{"compound": "TiW₃O₈ (titanium tungsten oxide)", "space_group": "Pm", "system": "temperature: 300, grain: 50", "method": "r2SCAN+U", "κL along c at 300 K (r2SCAN+U, phonon BTE) [W/m·K]": 7.00, "ratio of polycrystalline (50 nm grains) to single-crystal lattice thermal conductivity at 300 K in r2SCAN+U [%]": 40}
{"compound": "NaCuS (sodium copper sulfide)", "space_group": "R3m", "method": "MPB, on r2SCAN with the gap of HSE06", "shortest wavelength with anomalous dispersion in a waveguide [nm]": 1302}
{"compound": "Tc₅Si₃ (technetium silicide)", "space_group": "I4/mcm", "method": "anisotropic Eliashberg theory in PBEsol", "critical temperature within the anisotropic Migdal–Eliashberg formalism [K]": 12.3}
{"compound": "intermetallic LaNiGa₂", "space_group": "C2/m", "method": "DFT-r2SCAN", "line resistivity at 8 nm linewidth and 300 K (square cross-section, r2SCAN) [μΩ·cm]": 61.4}
{"compound": "intermetallic Rb₄Pd", "space_group": "P-3m1", "method": "r2SCAN+rVV10", "formation enthalpy [eV atom⁻¹]": 0.10}
{"compound": "Mn₃Co₄As₄ (manganese cobalt arsenide)", "space_group": "P-43m", "method": "a learned potential, at 300 K with vibrations, on a structure that the potential relaxed and DFT didn't", "vibrationally corrected equilibrium volume at 300 K (machine learning interatomic potential) [Å3/atom]": 15.29}
{"compound": "Rh₂BiSbSe₂", "space_group": "P2₁", "system": "temperature: 300", "method": "Boltzmann equation in PET-MAD, on a structure that the potential relaxed and DFT didn't", "average κL at 300 K (MLIP, BTE) [W/m·K]": 9.50, "lattice thermal conductivity along the most conductive direction at 300 K from the Boltzmann transport equation with a machine-learned potential [W/m·K]": 9.90, "lowest directional lattice thermal conductivity at 300 K from the Boltzmann transport equation with a machine-learning interatomic potential [W/m·K]": 8.94, "anisotropy factor κ_lat(max)/κ_lat(min) at T = 300 K from the BTE with MLIP force constants": 1.11, "MLIP-BTE average κ_lat at 300 K with no isotope scattering [W/m·K]": 9.71, "mean relative phonon linewidth at 300 K (BTE, machine-learning potential) [%]": 0.34}
{"compound": "Bi₄Ti₃O₁₂ (bismuth titanium oxide)", "space_group": "I-43d", "system": "carriers: electrons", "method": "HSE06 with spin-orbit coupling where it matters, over all directions", "conduction-band effective mass [m0]": 4.21}
{"compound": "intermetallic Ru₃OsGa₄Al₄", "space_group": "C2", "method": "DFT-r2SCAN", "shear modulus μ [GPa]": 111, "E-modulus [GPa]": 279}
{"compound": "SnHg₂Ag₃CsAs₄Te₂Se₁₀", "space_group": "C2", "method": "r2SCAN+rVV10", "D_calc [g/cm3]": 5.75, "energy above the convex hull of competing phases [meV atom⁻¹]": 25, "cohesive energy Ec [eV atom⁻¹]": 2.86}
{"compound": "BeGa₂O₄ (beryllium gallium oxide)", "space_group": "Pnma", "system": "temperature: 300", "method": "Boltzmann equation in PET-MAD, on a structure that the potential relaxed and DFT didn't", "average κL at 300 K (MLIP, BTE) [W/m·K]": 10.57, "lattice thermal conductivity along the most conductive direction at 300 K from the Boltzmann transport equation with a machine-learned potential [W/m·K]": 13.93, "lowest directional lattice thermal conductivity at 300 K from the Boltzmann transport equation with a machine-learning interatomic potential [W/m·K]": 6.98, "anisotropy factor κ_lat(max)/κ_lat(min) at T = 300 K from the BTE with MLIP force constants": 2.00, "MLIP-BTE average κ_lat at 300 K with no isotope scattering [W/m·K]": 10.65, "mean relative phonon linewidth at 300 K (BTE, machine-learning potential) [%]": 1.60}
{"compound": "CdRb₂GeTe₄", "space_group": "I-42m", "method": "r2SCAN+rVV10", "formation enthalpy [eV atom⁻¹]": -0.73}
{"compound": "CuSbTe₂", "space_group": "Pnma", "system": "temperature: 600, carriers: holes, doping: 19", "method": "phonons at Γ and the response to a field (r2SCAN+rVV10)", "DC dielectric constant specified in the AMSET settings": 37.6, "polar phonon effective energy ħω_eff [meV]": 12}
{"compound": "Sc₃ZnAl₇Ge (scandium zinc aluminum germanide)", "space_group": "P-1", "method": "DFT-r2SCAN", "formation enthalpy [eV atom⁻¹]": -0.46}
{"compound": "Tl4CaO3", "space_group": "R-3m", "method": "DFT-r2SCAN", "volume [Å3/atom]": 21.2}
{"compound": "ZnCo₂Se₄ (zinc cobalt selenide)", "space_group": "C2/m", "method": "r2SCAN+rVV10", "shear modulus μ [GPa]": 31, "E-modulus [GPa]": 83}
{"compound": "VS (vanadium sulfide)", "space_group": "P6₃/mmc", "system": "(21-30) facet", "method": "DFT-r2SCAN", "surface energy per unit area [J/m2]": 1.43}
{"compound": "Sc₃HfN₄ (scandium hafnium nitride)", "space_group": "Pm-3m", "system": "spin-orbit: if heavy", "method": "the Boltzmann equation for a metal (on r2SCAN's electron-phonon coupling, with PBEsol's spin-orbit correction)", "r2SCAN electron-phonon resistivity at 300 K, SOC-corrected where applicable [μΩ·cm]": 11.31, "phonon-limited resistivity at 300 K along the most conductive direction (r2SCAN, with any spin-orbit correction) [μΩ·cm]": 11.31, "resistivity anisotropy ρ_max/ρ_min (r2SCAN, with any spin-orbit correction)": 1.00, "electronic mean free path ℓ at T = 300 K from r²SCAN, with any spin–orbit coupling correction included [nm]": 16.4, "Drude relaxation time at 300 K (r2SCAN, with any spin-orbit correction) [fs]": 16.9, "300 K resistivity of 8-nm-wide square nanowires from r2SCAN, corrected for spin-orbit interaction where applicable [μΩ·cm]": 25.4}
{"compound": "PbZrO3", "space_group": "R3c", "method": "DFT-r2SCAN", "formation enthalpy [eV atom⁻¹]": -2.71}
{"compound": "intermetallic PdAg", "space_group": "P6₃/mmc", "method": "DFT-r2SCAN", "αV/3 at 300 K (r2SCAN, full QHA) [10⁻⁶/K]": 16.5, "proportion of the positive part of the thermal expansion coefficient α at 300 K cancelled by phonons with Grüneisen parameter γ < 0, from the r2SCAN functional [%]": 0.00}
{"compound": "SrZnO₂ (strontium zinc oxide)", "space_group": "P3m1", "method": "DFT-r2SCAN", "D_calc [g/cm3]": 5.16, "energy above the convex hull of competing phases [meV atom⁻¹]": 182, "cohesive energy Ec [eV atom⁻¹]": 4.38}
{"compound": "Ba₂InUS₆ (barium indium uranium sulfide)", "space_group": "P2₁/c", "method": "r2SCAN, with HSE06's ε∞", "maximum phonon frequency ω_max at Γ (with NAC) [1/cm]": 381, "maximum principal refractive index n_max": 2.52}
{"compound": "AuCdCuSiTe₄", "space_group": "I-4", "system": "temperature: 600, bands: hse06, carriers: electrons, doping: 19", "method": "perturbation theory (r2SCAN)", "high-frequency dielectric constant used as input to AMSET": 12.3}
{"compound": "Sr3SiO", "space_group": "Pnma", "method": "DFT-r2SCAN", "shear modulus μ [GPa]": 36, "E-modulus [GPa]": 87}